Crystal, Case, Method, Remark, Nearest Ir neighbour distance from the Si solute [Å], Bader charge of solute Si [e], Hirshfeld magnetic moment of the Si solute [μ_B], Voronoi volume VV of solute Si [Å^3]
Si at the Ir/TiN coincidence phase boundary with (111) planes facing each other and Ti-terminated TiN, "most stable site, solute coverage 1 atom per 1.02 nm², 16:13 coincidence cell, 13.9° rotation, TiN strained 0.8% and 0.8%", r²SCAN, "an idealized interface, with no sites tried inside the TiN", 2.66, 0.89, 0.00, 14.2